DFT results

| Compound | Space group | Theory | Electron effective mass m* [m₀] |
|---|---|---|---|
| Cs3Tl2I3Br2 | I4/mmm | r²SCAN+rVV10 | 0.50 |
| C₄H₁₆Fe₃N₄Se₄ | C2/c | r²SCAN+rVV10 | 13.00 |
| CePtBr6 | C2/m | r²SCAN+rVV10 | 22.00 |
| strontium calcium palladium oxide Sr₇CaPd₂O₁₂ | R32 | r2SCAN | 4.00 |
| ordered FrBr₀.₇₅Cl₀.₂₅ | Pm3̄m | r²SCAN+rVV10 | 0.35 |
| half-Heusler NbCoSn | - | r2SCAN | 1.40 |
| cesium lead cadmium bromide Cs₂PbCdBr₆ | Fm3̄m | r²SCAN+rVV10 | 0.28 |
| NiTi₂O₂(PO₄)₂ | P2₁/c | r²SCAN+U | 18.00 |
| ytterbium manganese fluoride YbMnF₅ | C2/c | r²SCAN+U | 7.80 |
| rubidium strontium uranium sulfide Rb₂SrUS₄ | P2/m | r²SCAN+rVV10 | 2.80 |
| MgHgSe2 | Pna21 | r²SCAN+rVV10 | 0.15 |
| bismuth aluminum sulfide BiAlS₃ | Ama2 | r²SCAN+rVV10 | 0.52 |
| cesium zinc sulfide Cs₆ZnS₄ | P6₃mc | r²SCAN+rVV10 | 0.51 |
| sodium lithium manganese oxide NaLiMnO₃ | C2/m | r²SCAN+U | 2.70 |
| BaSeS₃ | Pnma | r²SCAN+rVV10 | 0.71 |
| Nb₂PS₁₀ | P2₁2₁2 | r²SCAN+rVV10 | 1.90 |
| Tl2Cr2SnS6 | P-31m | r2SCAN | 0.51 |
| potassium indium iodide KIn₂I₃ | I4/mmm | r²SCAN+rVV10 | 0.36 |
| cesium indium vanadium bromide Cs₂InVBr₆ | Fm3̄m | r²SCAN+U+rVV10 | 39.00 |
| potassium Kurrol's salt (KPO3) | P21/c | r2SCAN | 0.56 |
| strontium calcium bismuth oxide Sr₃CaBi₂O₉ | P1̄ | r2SCAN | 0.83 |
| lanthanum aluminum hydride LaAl₃H₁₂ | R3̄m | r2SCAN | 2.00 |
| Na₃LiCuTeO₆ | C2 | r2SCAN | 8.90 |
| C₁₂H₂₀Cl₈N₂Ni₃O₂ | P1̄ | r²SCAN+rVV10 | 31.00 |